Computed values

With transition-state theory on ωB97M-V//r2SCAN+rVV10, we obtain for bis(dimethylamino)dimethylsilane adsorbed on amorphous SiO₂ with 4.1×10¹⁴ OH/cm² (1.45 nm² surface unit cell, gas-phase pressure of 10 Pa) (remark: not checked against measurements; one patch of a glass that a learned potential made; the slab has a lower form) a log10(equilibrium coverage) of the molecularly adsorbed species at 250 °C, as a fraction of sites and with reactions neglected of -5.0.